Task: estimate the HSE06-D3(BJ) on r²SCAN+rVV10 geometries result for one CH<sub>4</sub> on free-standing 1L h-BN with a ring hexavacancy (6 edge atoms, one H each) (in its physisorption well on the way out).
Answer: calculated gap between the filled and empty levels at Γ (in a periodic sheet of 72 atoms) 5.67 eV